DFT-PBE run on Pt3PdBi8 (R-3) finished: lattice parameter a = 9.694 Å, c-axis lattice parameter = 11.76 Å, density = 12.30 g/cc, ⟨d_NN⟩ = 2.816 Å, average bond length from Bi to its 4 closest atoms = 2.888 Å
DFT-r2SCAN run on ScCu2N2Cl (P-6m2), Zr substituting for Sc, 1 in 4 finished: lattice parameter a = 3.206 Å, c-axis lattice parameter = 8.755 Å, average distance from the dopant site to its 6 nearest neighbors = 2.241 Å, lattice volume change on a per-atom basis = 1.002 %